monoclinic PbZrO₄ in #13; r2SCAN; mass density: 7.64 g/cm3; ΔE vs. competing phases: 35 meV/atom; cohesion energy: 5.63 eV/atom
cubic Ti₂Pt in #227; r2SCAN; mass density: 9.57 g/cm3; ΔE vs. competing phases: 59 meV/atom; cohesion energy: 5.75 eV/atom; DOS at the Fermi level: 0.46 per eV per atom
B3 BeTe; r2SCAN+rVV10; mass density: 5.06 g/cm3; ΔE vs. competing phases: -461 meV/atom; cohesion energy: 3.66 eV/atom; vs experimental value: density 5.09 g/cm³ (zincblende, calculated density), cohesive energy 661 kJ/mol (heats of formation)
cubic CaSc₂O₄ in #227; r2SCAN; mass density: 3.46 g/cm3; ΔE vs. competing phases: 25 meV/atom; cohesion energy: 6.74 eV/atom; vs experimental value: CaSc2O4 (Pnma): density 3.89 g/cm³